Computed values

NbCuSn (P63/mmc) by DFT-r2SCAN => density of states within about 0.2 eV of the Fermi level 0.895 states/eV per atom